According to r²SCAN+rVV10, InAl₃P₄ (indium aluminum phosphide) (space group #115) has a hole eff. mass (directional harmonic avg.) of 0.339 mₑ.
According to mBJ, CaZrO₃ (calcium zirconium oxide) (space group #63) has a hole eff. mass (directional harmonic avg.) of 1.039 mₑ.
At the OFR2 level, ZrTiPd2Si2 (space group R3m) shows a hole eff. mass (directional harmonic avg.) of 0.735 mₑ.
According to r2SCAN meta-GGA, PbZnS2 (space group I-42d) has a hole eff. mass (directional harmonic avg.) of 0.863 mₑ.